DFT results

At the HISS level, α-oxygen (O) (at 1.5 GPa) shows an effective mass of electrons of 1.60 m₀.

At the LAK level, MgCaSrH6 in P3m1 shows an effective mass of electrons of 0.49 m₀.

According to HSE06, SnCdCs2TeSe3 in Cm (remark: doubtful) has an effective mass of electrons of 0.28 m₀.

According to LDA, IF5 in Cmc21 (remark: doubtful) has an effective mass of electrons of 1.74 m₀.

At the LMBJ level, K2TeO4 in I4/mmm shows an effective mass of electrons of 1.00 m₀.

According to r²SCAN+D3(BJ), VCaI4 in P2/m (remark: doubtful) has an effective mass of electrons of 1.24 m₀.

According to HSE06+D3(BJ), C4H6N4O3Te2 in P-1 (remark: doubtful) has an effective mass of electrons of 3.03 m₀.

According to r2SCAN, PtN2 in Pa-3 has an effective mass of electrons of 0.57 m₀.

At the PBEsol level, wakefieldite (VYO4) (+2% biaxial strain in the (100) plane) shows an effective mass of electrons of 1.13 m₀.

According to r2SCAN, NaPuCO5 in P63/mmc (+3.6% biaxial strain in the (11-20) plane) (remark: doubtful) has an effective mass of electrons of 5.32 m₀.

At the rVV10 level, C24H15F6O8BiS8 in P-1 shows an effective mass of electrons of 2.50 m₀.

According to PBEsol, LiAlZr2O6 in Pmm2 has an effective mass of electrons of 0.54 m₀.